Simulation summary

## D011 Al₃Ni
DFT-r2SCAN results
current spin polarisation (positive for majority spin): 0.00 %
minimum directional plasma frequency: 4.62 eV
maximum plasma frequency over all directions: 5.20 eV
ρλ product: 15.7 10⁻¹⁶ Ω m²
ρ0λ along the optimal transport axis: 13.5 10⁻¹⁶ Ω m²
ρ0λ along the worst transport axis: 18.4 10⁻¹⁶ Ω m²

## monoclinic CuNbO₃ (C2/m), neutral missing O atom, at the O-rich extreme
DFT-r2SCAN results
defect formation enthalpy ΔHf: 4.63 eV

## Ca3Ni3Zn (Cmcm)
r²SCAN+rVV10 results
bulk modulus B: 62 GPa

## Ta2VB2 (P4/mbm), (201) surface
DFT-r2SCAN results
specific surface energy: 3.44 J/m^2

## monoclinic Mg₁₂PbSe₂₄Zn₁₁ (Pm)
HSEsol results
formation enthalpy: -1.09 eV/atom

## tetragonal Cd₂S₄Sn (I4̄2m)
a fit to the RPA's screening (on r²SCAN's bands) results
inverse screening length: 1.20 Å⁻¹

## D8₈ Mn₅Si₃, (0001) slab
DFT-r2SCAN results
specific surface energy: 1.74 J/m^2

## triclinic BaBi₃Fe₃O₁₂Ti (P1)
DFT-r2SCAN results
largest atomic magnetic moment: 3.68 Bohr magnetons
saturation magnetization: 0.00 T
E(lowest non-FM order) − E(FM): -134.7 meV per magnetic atom

## FeB-type CuEu
DFT-r2SCAN results
surface energy weighted by Wulff facet area fractions: 0.776 J/m^2
Wulff area fraction of the main facet family: 19 %
Wulff shape flatness: 1.01
degree of elongation of the equilibrium particle shape: 1.07
Wulff crystal sphericity: 0.96
formation energy of a 5-nanometer particle: 0.034 eV/atom

## rhombohedral C₂NbU (R3̄m), neutral missing C atom
DFT-PBEsol results
net magnetic moment of the vacancy supercell relative to the pristine supercell: 0.00 Bohr magnetons

## Na2SnTeO6 (P21/c)
DFT-r2SCAN results
ε_STH − ε_VBM: 1.53 eV
EST (hole): 0.52 eV

## monoclinic O₉Sr₂V₃ (Cc), (110) slab
r²SCAN+U+rVV10 results
remark: may be polar
specific surface energy: 0.97 J/m^2

## tetragonal Cu₂DyGa₂ (P4/nmm)
DFT-r2SCAN results
mass per unit volume: 8.54 g/cm3
energy above the convex hull of competing phases: 4 meV per atom
density of states at the Fermi level: 0.45 per eV per atom

## monoclinic AlI₆Sb (P2₁/m), (101̄) slab
r²SCAN+rVV10 results
remark: perhaps lowered by a distortion
specific surface energy: 0.07 J/m^2

## tetragonal BBaCuLaO₅ (P4bm)
DFT-r2SCAN results
largest atomic magnetic moment: 0.51 Bohr magnetons
saturation magnetization: 0.00 T

## orthorhombic Cu₁₁Y₃ (Immm), (013) slab
DFT-r2SCAN results
specific surface energy: 1.50 J/m^2